Calculations on the (11-20) surface of Ni2Ge (P63/mmc) (6.0 Å film) with DFT (PBE) yield a work function of 4.8 eV.
Measurements on bulk RuP4 (h, triclinic, P-1) find a band gap of 0.64 eV (powder, 400 to 550 K, thermal gap, twice the resistivity activation energy, resistivity vs temperature). With PBE0@PBE, we obtain for the (001) surface of β-RuP4 (P-1) (11.7 Å film) (remark: doubtful: the step to a band edge, which was taken from another method's bands, may not hold here) a computed band gap of 1.6 eV.
With DFT (PBE), we obtain for TaWMo(010) (Fmm2) (slab thickness = 9.2 Å) a work function of 4.6 eV.
Calculations on ZrCrRu2 (P4/mmm) with DFT (PBE) yield a net moment of 0.6 μB per atom.